gas-phase dissociative ionization e⁻ + 1-C4H8 → CH3CH2CHCH + H⁺ + 2 e⁻, parent molecule: 1-butene / r2SCAN-D4//ωB97X-D3(BJ) / thermochemical threshold energy at 0 K 18.10 eV
a shorted capacitor of polar (Pca21) Hf0.5Zr0.5O2 (001) between Ti-ended TiN(111) electrodes, 8 cation planes thick, ordered alloy, rock-salt TiN strained to fit the film, abrupt single-domain model, polarization counted from cubic fluorite, with 1/2 N added for each outermost cation at its top interface / TASK on r2SCAN+rVV10 geometries (remark: not checked against measurements; a band edge is near the Fermi level in r2SCAN+rVV10, so carriers may spill into the film) / difference between the polarities in the two interfaces' mean electron barrier (polarized up minus down) -0.33 eV
reaction Ti(N(CH3)2)3* → Ti(N(CH3)2)2* + N(CH3)2* on N/Ti-terminated TiN(100) / optB88-vdW//rev-vdW-DF2 (remark: this method puts whole depositions too far uphill) / reaction energy (each species adsorbed separately) 0.73 eV
the transition state of the gas-phase abstraction SiH(CH3)3 + H → Si(CH3)3 + H2, doublet path / ωB97X-D3(BJ) / magnitude of the imaginary frequency 959 cm-1 / total Hirshfeld charge on the first reactant's atoms 0.07 e / net spin population on the first reactant's atoms 0.42